{"compound": "MgNOSc", "space_group": "No. 123", "method": "PBEsol on HSE06 bands with spin–orbit coupling", "remark": "doubtful", "directionally averaged electron mobility at 300 K [cm2/V·s]": 470.9, "ab-plane electron mobility μ_e at T = 300 K [cm2/V·s]": 683.4, "electron mobility (∥ c, 300 K) [cm2/V·s]": 45.85, "hole mobility parallel to c at T = 300 K [cm2/V·s]": 38.52}